According to r²SCAN shifted to the HSE06 gap, CaC2 (R-3m) has a refractive index extrapolated to infinite wavelength of 1.92, an electronic dielectric constant of 3.68, a real part of the complex refractive index at 589 nm of 1.97, a double refraction at long wavelengths of 0.369, a refractive-index anisotropy at 589 nm of 0.415 and an Abbe number of 25. Experiment gives CaC2 (orthorhombic) a size of the birefringence of 0.05. Experiment gives CaC2 (tetragonal, I4/mmm) a refractive index of 1.75 (at 589 nm, 298 K).
At the r²SCAN+U shifted to the HSE06 gap level, LaMgMnSnO6 (Pc, #7) shows a refractive index extrapolated to infinite wavelength of 2.04, an electronic dielectric constant of 4.17, a real part of the complex refractive index at 589 nm of 2.10, a double refraction at long wavelengths of 0.133, a refractive-index anisotropy at 589 nm of 0.157 and an Abbe number of 26.
According to r²SCAN+rVV10 shifted to the HSE06 gap, SiSeS (Ima2) has a refractive index extrapolated to infinite wavelength of 2.16, an electronic dielectric constant of 4.68, a real part of the complex refractive index at 589 nm of 2.24, a double refraction at long wavelengths of 0.210, a refractive-index anisotropy at 589 nm of 0.231 and an Abbe number of 22.
According to r²SCAN+rVV10 shifted to the HSE06 gap, C28H24Co2N6O12 (P-1, #2) has a refractive index extrapolated to infinite wavelength of 1.78, an electronic dielectric constant of 3.15, a real part of the complex refractive index at 589 nm of 1.82, a double refraction at long wavelengths of 0.241, a refractive-index anisotropy at 589 nm of 0.266 and an Abbe number of 23.
At the r²SCAN+rVV10 shifted to the HSE06 gap level, Fr2HBr (R-3m) shows a refractive index extrapolated to infinite wavelength of 1.71, an electronic dielectric constant of 2.93, a real part of the complex refractive index at 589 nm of 1.75, a double refraction at long wavelengths of 0.012, a refractive-index anisotropy at 589 nm of 0.015 and an Abbe number of 23.
According to r²SCAN+U shifted to the HSE06 gap, Fe2AlO4 (I-4m2, #119) has a refractive index extrapolated to infinite wavelength of 3.85, an electronic dielectric constant of 14.8, a real part of the complex refractive index at 589 nm of 1.73, an E_onset (direct absorption, α = 1/μm) of 0.54 eV, a calculated absorption edge offset above Eg of 0.00 eV and an E_onset (direct absorption, α = 10/μm) of 0.57 eV.
According to r²SCAN+rVV10 shifted to the HSE06 gap, LiBaYTe3 (Cmcm) has a refractive index extrapolated to infinite wavelength of 2.63, an electronic dielectric constant of 6.90, a real part of the complex refractive index at 589 nm of 2.96, a double refraction at long wavelengths of 0.079, a refractive-index anisotropy at 589 nm of 0.225 and an E_onset (direct absorption, α = 1/μm) of 2.21 eV.
According to r²SCAN+U shifted to the HSE06 gap, Na4Fe3AlO8 (P1, #1) has a refractive index extrapolated to infinite wavelength of 1.76, an electronic dielectric constant of 3.08, a real part of the complex refractive index at 589 nm of 1.80, a double refraction at long wavelengths of 0.019, a refractive-index anisotropy at 589 nm of 0.022 and an Abbe number of 24.
At the r²SCAN+U shifted to the HSE06 gap level, CaZn3V4O12 (P-1) shows a refractive index extrapolated to infinite wavelength of 2.63, an electronic dielectric constant of 6.94, a real part of the complex refractive index at 589 nm of 3.14, a double refraction at long wavelengths of 0.223, a refractive-index anisotropy at 589 nm of 0.408 and an E_onset (direct absorption, α = 1/μm) of 2.28 eV.
According to r²SCAN+U shifted to the HSE06 gap, Rb2InWF6 (Fm-3m, #225) has a refractive index extrapolated to infinite wavelength of 1.72, an electronic dielectric constant of 2.95, a real part of the complex refractive index at 589 nm of 1.80, an Abbe number of 11, an E_onset (direct absorption, α = 1/μm) of 3.20 eV and a calculated absorption edge offset above Eg of 0.06 eV.
At the r²SCAN+rVV10 shifted to the HSE06 gap level, KZnAs (P63/mmc, #194) shows a refractive index extrapolated to infinite wavelength of 2.81, an electronic dielectric constant of 7.87, a real part of the complex refractive index at 589 nm of 3.05, a double refraction at long wavelengths of 0.856, a refractive-index anisotropy at 589 nm of 0.976 and an E_onset (direct absorption, α = 1/μm) of 1.26 eV.
According to r²SCAN shifted to the HSE06 gap, CaV2O6 (P-31m, #162) has a refractive index extrapolated to infinite wavelength of 2.44, an electronic dielectric constant of 5.96, a real part of the complex refractive index at 589 nm of 2.63, a double refraction at long wavelengths of 0.291, a refractive-index anisotropy at 589 nm of 0.391 and an Abbe number of 8.9.
According to r²SCAN shifted to the HSE06 gap, BiRhTe (P213) has a refractive index extrapolated to infinite wavelength of 5.49, an electronic dielectric constant of 30.2, a real part of the complex refractive index at 589 nm of 4.35, an E_onset (direct absorption, α = 1/μm) of 0.62 eV, a calculated absorption edge offset above Eg of 0.24 eV and an E_onset (direct absorption, α = 10/μm) of 0.87 eV.
According to r²SCAN shifted to the HSE06 gap + spin-orbit coupling, Cs2CaAt2Cl2 (I4/mmm, #139) has a refractive index extrapolated to infinite wavelength of 1.85, an electronic dielectric constant of 3.41, a real part of the complex refractive index at 589 nm of 1.90, a double refraction at long wavelengths of 0.049, a refractive-index anisotropy at 589 nm of 0.061 and an Abbe number of 20.
At the r²SCAN+U shifted to the HSE06 gap level, Li6CoOF6 (C2/m, #12) shows a refractive index extrapolated to infinite wavelength of 1.52, an electronic dielectric constant of 2.31, a real part of the complex refractive index at 589 nm of 1.54, a double refraction at long wavelengths of 0.086, a refractive-index anisotropy at 589 nm of 0.100 and an Abbe number of 48.
According to r²SCAN+rVV10 shifted to the HSE06 gap, C11H14N4O5 (P-1) has a refractive index extrapolated to infinite wavelength of 1.74, an electronic dielectric constant of 3.04, a real part of the complex refractive index at 589 nm of 1.79, a double refraction at long wavelengths of 0.240, a refractive-index anisotropy at 589 nm of 0.274 and an Abbe number of 23.
At the r²SCAN+rVV10 shifted to the HSE06 gap level, C5H4Cl2Cu3N3 (P21/m, #11) shows a refractive index extrapolated to infinite wavelength of 2.02, an electronic dielectric constant of 4.06, a real part of the complex refractive index at 589 nm of 2.16, a double refraction at long wavelengths of 0.390, a refractive-index anisotropy at 589 nm of 0.528 and an E_onset (direct absorption, α = 1/μm) of 2.21 eV.
At the r²SCAN shifted to the HSE06 gap level, Sr5NpN5 (C2, #5) shows a refractive index extrapolated to infinite wavelength of 2.67, an electronic dielectric constant of 7.11, a real part of the complex refractive index at 589 nm of 2.88, a double refraction at long wavelengths of 0.097, a refractive-index anisotropy at 589 nm of 0.903 and an E_onset (direct absorption, α = 1/μm) of 1.56 eV.
At the r²SCAN shifted to the HSE06 gap level, Na2ZrPoO6 (R-3, #148) shows a refractive index extrapolated to infinite wavelength of 2.07, an electronic dielectric constant of 4.28, a real part of the complex refractive index at 589 nm of 2.17, a double refraction at long wavelengths of 0.007, a refractive-index anisotropy at 589 nm of 0.018 and an Abbe number of 11.
At the r²SCAN+rVV10 shifted to the HSE06 gap level, In2VTe4 (P-3m1) shows a refractive index extrapolated to infinite wavelength of 3.02, an electronic dielectric constant of 9.09, a real part of the complex refractive index at 589 nm of 3.26, a double refraction at long wavelengths of 0.325, a refractive-index anisotropy at 589 nm of 0.199 and an E_onset (direct absorption, α = 1/μm) of 1.19 eV.
At the r²SCAN+rVV10 shifted to the HSE06 gap level, GaBr2F (Pnna, #52) shows a refractive index extrapolated to infinite wavelength of 1.70, an electronic dielectric constant of 2.88, a real part of the complex refractive index at 589 nm of 1.73, a double refraction at long wavelengths of 0.132, a refractive-index anisotropy at 589 nm of 0.145 and an Abbe number of 33.
At the r²SCAN+rVV10 shifted to the HSE06 gap level, C6H8N4S (C2/c, #15) shows a refractive index extrapolated to infinite wavelength of 1.89, an electronic dielectric constant of 3.56, a real part of the complex refractive index at 589 nm of 1.95, a double refraction at long wavelengths of 0.497, a refractive-index anisotropy at 589 nm of 0.579 and an Abbe number of 17.
According to r²SCAN shifted to the HSE06 gap, aktashite (Cu6Hg3As4S12) has a refractive index extrapolated to infinite wavelength of 3.08, an electronic dielectric constant of 9.48, a real part of the complex refractive index at 589 nm of 3.51, a double refraction at long wavelengths of 0.001, a refractive-index anisotropy at 589 nm of 0.053 and an E_onset (direct absorption, α = 1/μm) of 1.28 eV.
According to r²SCAN+rVV10 shifted to the HSE06 gap, ZnC2O4N4H6 (Pc, #7) has a refractive index extrapolated to infinite wavelength of 1.67, an electronic dielectric constant of 2.77, a real part of the complex refractive index at 589 nm of 1.68, a double refraction at long wavelengths of 0.151, a refractive-index anisotropy at 589 nm of 0.157 and an Abbe number of 64.
According to r²SCAN shifted to the HSE06 gap, K4LaPu3O12 (I4/mmm, #139) has a refractive index extrapolated to infinite wavelength of 2.12, an electronic dielectric constant of 4.49, a real part of the complex refractive index at 589 nm of 2.27, a double refraction at long wavelengths of 0.030, a refractive-index anisotropy at 589 nm of 0.006 and an E_onset (direct absorption, α = 1/μm) of 2.58 eV.
At the r²SCAN shifted to the HSE06 gap level, K3In(IO3)6 (P-1, #2) shows a refractive index extrapolated to infinite wavelength of 1.91, an electronic dielectric constant of 3.65, a real part of the complex refractive index at 589 nm of 1.96, a double refraction at long wavelengths of 0.151, a refractive-index anisotropy at 589 nm of 0.170 and an Abbe number of 26.
According to r²SCAN shifted to the HSE06 gap, Pr2O2Se (P-3m1, #164) has a refractive index extrapolated to infinite wavelength of 2.26, an electronic dielectric constant of 5.09, a real part of the complex refractive index at 589 nm of 2.34, a double refraction at long wavelengths of 0.033, a refractive-index anisotropy at 589 nm of 0.034 and an Abbe number of 22.
At the r²SCAN shifted to the HSE06 gap level, Ba5Eu8Zn4O21 (I4/m, #87) shows a refractive index extrapolated to infinite wavelength of 2.05, an electronic dielectric constant of 4.22, a real part of the complex refractive index at 589 nm of 2.15, a double refraction at long wavelengths of 0.027, a refractive-index anisotropy at 589 nm of 0.045 and an Abbe number of 12.
At the r²SCAN shifted to the HSE06 gap level, In2Zr3OF12 (R-3m, #166) shows a refractive index extrapolated to infinite wavelength of 1.77, an electronic dielectric constant of 3.13, a real part of the complex refractive index at 589 nm of 1.81, a double refraction at long wavelengths of 0.009, a refractive-index anisotropy at 589 nm of 0.010 and an Abbe number of 30.
According to r²SCAN shifted to the HSE06 gap, LiBeH3 (P-1, #2) has a refractive index extrapolated to infinite wavelength of 1.74, an electronic dielectric constant of 3.02, a real part of the complex refractive index at 589 nm of 1.77, a double refraction at long wavelengths of 0.031, a refractive-index anisotropy at 589 nm of 0.035 and an Abbe number of 32.
At the r²SCAN+rVV10 shifted to the HSE06 gap level, C10H7Br2NO2 (P-1, #2) shows a refractive index extrapolated to infinite wavelength of 1.85, an electronic dielectric constant of 3.43, a real part of the complex refractive index at 589 nm of 1.91, a double refraction at long wavelengths of 0.496, a refractive-index anisotropy at 589 nm of 0.569 and an Abbe number of 18.
At the r²SCAN+rVV10 shifted to the HSE06 gap level, Rb2SbBrCl6 (P-1, #2) shows a refractive index extrapolated to infinite wavelength of 1.96, an electronic dielectric constant of 3.83, a real part of the complex refractive index at 589 nm of 1.62, a double refraction at long wavelengths of 0.526, a refractive-index anisotropy at 589 nm of 0.337 and an E_onset (direct absorption, α = 1/μm) of 1.65 eV.